Calculated properties

At the harmonic transition-state theory on rev-vdW-DF2 level, the dissociation step TiCl(a) → Ti(a) + Cl(a) on the C49-TiSi2(021) slab terminated by Si (bulk cell a < c < b) (remark: this method missed its lab check on barriers; the surface itself rearranges) shows a log10 of the forward rate constant in s⁻¹ (200 °C) of -0.9, a log10 of the forward rate constant in s⁻¹ (300 °C) of 1.4, a log10 of the forward rate constant in s⁻¹ (400 °C) of 2.9 and a log10 of the backward rate constant in s⁻¹ (300 °C, per site at unit coverages) of 8.0. At the harmonic transition-state theory on RPBE//rev-vdW-DF2 level, C–H bond cleavage in EtCpH* to give (EtCp)* and H* over Ru(0001) (EtCpH: 1-ethylcyclopentadiene) shows a log10 of the forward rate constant in s⁻¹ (200 °C) of 12.9, a log10 of the forward rate constant in s⁻¹ (300 °C) of 13.1, a log10 of the forward rate constant in s⁻¹ (400 °C) of 13.1, a log10 of the backward rate constant in s⁻¹ (300 °C, per site at unit coverages) of 6.5 and a log10 of the reaction probability per collision from the gas (300 °C) of -1.0. According to harmonic transition-state theory on r2SCAN+rVV10//rev-vdW-DF2, the reaction Mo(CH2CHCH2)Cp(CO)2* → Mo(cyclo[CCHCHCHCH])(CH2CHCH2)(CO)2* + H* on Mo(110) precovered with 4.6 H per nm² (1.75 nm² cell) (remark: the same calculation in rev-vdW-DF2 missed its lab check on clean surfaces' barriers; a bond is so stretched that an adsorbate may be little more than its pieces; an adsorbed state may be short-lived; the barrier may be far too high, as the path may not begin at the reactant's lowest pose; may be too fast, as any rise to the separated fragments isn't counted) has a log10 of the forward rate constant in s⁻¹ (200 °C) of 1.8, a log10 of the forward rate constant in s⁻¹ (300 °C) of 3.7 and a log10 of the forward rate constant in s⁻¹ (400 °C) of 5.0. According to harmonic transition-state theory on r2SCAN+rVV10//rev-vdW-DF2, the elementary step CH3O* + * → CH3* + O* on Rh(211) (remark: the same calculation in rev-vdW-DF2 missed its lab check on barriers; the slab's lower magnetic state isn't used) has a log10 of the forward rate constant in s⁻¹ (200 °C) of -2.8, a log10 of the forward rate constant in s⁻¹ (300 °C) of 0.0, a log10 of the forward rate constant in s⁻¹ (400 °C) of 2.0 and a log10 of the backward rate constant in s⁻¹ (300 °C, per site at unit coverages) of -3.8. According to harmonic transition-state theory on optB88-vdW//rev-vdW-DF2, the reaction Al(CH3)2ClF* → Al(CH3)2Cl* + F* on Al-terminated Al3Ta(110) (remark: the same calculation in rev-vdW-DF2 missed its lab check on barriers; the barrier may be too low, as DFT didn't follow the whole path) has a log10 of the forward rate constant in s⁻¹ (200 °C) of 1.1, a log10 of the forward rate constant in s⁻¹ (300 °C) of 3.1, a log10 of the forward rate constant in s⁻¹ (400 °C) of 4.5 and a log10 of the backward rate constant in s⁻¹ (300 °C, per site at unit coverages) of 7.1. At the harmonic transition-state theory on RPBE//rev-vdW-DF2 level, the surface reaction CpH_ads → Cp_ads + H_ads on CoSi2(111) with Si termination (remark: the reactant is unbound in this method, so this means little) shows a log10 of the forward rate constant in s⁻¹ (200 °C) of 8.8, a log10 of the forward rate constant in s⁻¹ (300 °C) of 9.9 and a log10 of the forward rate constant in s⁻¹ (400 °C) of 10.6. According to harmonic transition-state theory on RPBE//rev-vdW-DF2, the step in which adsorbed IrF6 and adsorbed Al react to give adsorbed IrF5 and adsorbed AlF on Ir(111) (remark: the barrier may be too low, as DFT didn't follow the whole path) has a log10 of the forward rate constant in s⁻¹ (200 °C, per site at unit coverages) of 8.4, a log10 of the forward rate constant in s⁻¹ (300 °C, per site at unit coverages) of 9.1, a log10 of the forward rate constant in s⁻¹ (400 °C, per site at unit coverages) of 9.6 and a log10 of the backward rate constant in s⁻¹ (300 °C, per site at unit coverages) of -16.3. According to harmonic transition-state theory on RPBE//rev-vdW-DF2, CHNH* → CH* + NH* on Al/Ir-terminated IrAl(110) has a log10 of the forward rate constant in s⁻¹ (200 °C) of -0.5, a log10 of the forward rate constant in s⁻¹ (300 °C) of 1.9, a log10 of the forward rate constant in s⁻¹ (400 °C) of 3.6 and a log10 of the backward rate constant in s⁻¹ (300 °C, per site at unit coverages) of 3.4. At the harmonic transition-state theory on optB88-vdW//rev-vdW-DF2 level, the reaction SiH2OC(CH3)(CHC(CH3)(O))* → SiHOC(CH3)(CHC(CH3)(O))* + H* on Sc/Si-terminated ScSi(010) (axes c < a < b) (remark: the same calculation in rev-vdW-DF2 missed its lab check on barriers; the program warned about an electronic state; the barrier may be too low, as DFT didn't follow the whole path) shows a log10 of the forward rate constant in s⁻¹ (200 °C) of 8.3, a log10 of the forward rate constant in s⁻¹ (300 °C) of 9.1, a log10 of the forward rate constant in s⁻¹ (400 °C) of 9.7 and a log10 of the backward rate constant in s⁻¹ (300 °C, per site at unit coverages) of 6.8. At the harmonic transition-state theory on rev-vdW-DF2 level, Pt(CH3)(CO)2* → Pt(CO)2* + CH3* over the Si-terminated (011) facet of PtSi (b < a < c) (remark: this method missed its lab check on barriers) shows a log10 of the forward rate constant in s⁻¹ (200 °C) of 11.9, a log10 of the forward rate constant in s⁻¹ (300 °C) of 12.1, a log10 of the forward rate constant in s⁻¹ (400 °C) of 12.2 and a log10 of the backward rate constant in s⁻¹ (300 °C, per site at unit coverages) of -2.9. According to harmonic transition-state theory on RPBE//rev-vdW-DF2, the NiCl2* + Si* -> NiCl* + SiCl* step on the Si-terminated NiSi2(111) slab (remark: the path may rise further; the barrier may be too low, as DFT didn't follow the whole path; a lower minimum lies just before the saddle; only an estimate, as no saddle converged) has a log10 of the forward rate constant in s⁻¹ (200 °C, per site at unit coverages) of 10.6, a log10 of the forward rate constant in s⁻¹ (300 °C, per site at unit coverages) of 10.9 and a log10 of the forward rate constant in s⁻¹ (400 °C, per site at unit coverages) of 11.1.